Calculated properties

Q: What does rev-vdW-DF2 give for Rh(CH2CHCH2)(CO)2 adsorbed on Rh(211) precovered with 7.5 O per nm² (1.07 nm² cell) (remark: this method missed its lab check on clean surfaces; the layer rearranges into a higher form than its reference, and a lower one may exist; it binds differently on the clean surface)?
A: The weakening of adsorption relative to the clean surface (positive if weaker) is 1.85 eV.

Task: estimate the rev-vdW-DF2 result for SiH<sub>4</sub> adsorbed on Mo(321) with an Br precoverage of 7.2 nm⁻² (periodic surface cell of 1.11 square nanometres) (remark: an adsorbed state may be short-lived; it may split as it lands).
Answer: Bader charge on the adsorbate (net) 0.01 e, ΔΦ<sub>ads</sub> -0.15 eV and highest harmonic vibrational frequency of the adsorbate 2206 cm^-1

Q: What does r2SCAN+rVV10 give for a free-standing (10-10) film of 6 cation layers cut from wurtzite (P63mc) AlN (3×2 cell, bare, doped with 1 In for Al per 92 Å² cell, dopants in the outermost cation layer) (remark: this method missed its lab check)?
A: The E<sub>seg</sub>(In) vs. slab center, negative means segregation is favored is -0.726 eV per In.

Task: estimate the hybrid DFT (HSE06) result for an In vacancy near the interface of Al<sub>2</sub>O<sub>3</sub> on In-terminated InP(001) (0.2 Å deep in InP, measured from interface 1 (upper cation-terminated (001) face of InP against Al<sub>2</sub>O<sub>3</sub>), 3 O + 2 P neighbours) (remark: one site in one model; the defect moves or rebonds away from this site; includes a wider rearrangement of the stack; this method missed its lab check).
Answer: ε(+3/+1) − E<sub>VBM</sub>, InP 0.84 eV, energy from the +3/+1 defect transition level up to the InP CBM 0.48 eV, (+3/+1) charge transition level above the VBM of amorphous Al<sub>2</sub>O<sub>3</sub> 2.56 eV and depth of the (+3/+1) defect level below the conduction band edge of amorphous Al<sub>2</sub>O<sub>3</sub> 2.88 eV